Simulation summary

compound; symmetry; case; functional; remark; result
wurtzite GaN; P63mc; Cd on Ga's site next to Zn on Ga's site, charge 0, spin 1, about C1 symmetry, nucleus: Ga with 4 N at 1.90 to 1.95 Å, 3.36 Å from the atom with the most spin; PBEsol on HSE06 geometries; -; "CQ(⁶⁹Ga) 11.7 MHz; net spin within the atom's Voronoi cell 0.001 electrons"
monoclinic gallia; -; zinc–silicon defect pair (Zn_Ga–Si_Ga), charge +1, spin 1/2, on the Ga site with 4 O at a mean 1.84 Å and the Ga site with 4 O at a mean 1.84 Å, about C1 symmetry, nucleus: Ga with 4 O at 1.82 to 1.87 Å, 3.25 Å from the atom with the most spin; DD-PBE0 on HSE06 geometries; the sign means little, as η is near 1; CQ(⁶⁹Ga) 19.4 MHz